compound & space group & theory & electron λ$_{mfp}$ (300 K, r2SCAN) [nm] \\
\hline
ThAuGe & P3m1, no. 156 & phonons alone in r2SCAN, at 300 K & 3.2 \\
nickel monohydride (NiH) & P6$_{3}$/mmc, no. 194 & phonons alone in r2SCAN, at 300 K & 13.3 \\
ScNiZnAl & F-43m & phonons alone in r2SCAN, at 300 K & 6.4 \\
LaPtSb & P63mc & phonons alone in r2SCAN, at 300 K & 11.7 \\
NaYTl$_{2}$ & Fm$\bar{3}$m, no. 225 & phonons alone in r2SCAN, at 300 K & 13.0 \\
BaAg2GeSi & I4mm & phonons alone in r2SCAN, at 300 K & 9.0 \\
L12 NbZn$_{3}$ & - & phonons alone in r2SCAN, at 300 K & 13.8 \\
YThB$_{2}$N$_{2}$ & Amm2, no. 38 & phonons alone in r2SCAN, at 300 K & 16.3 \\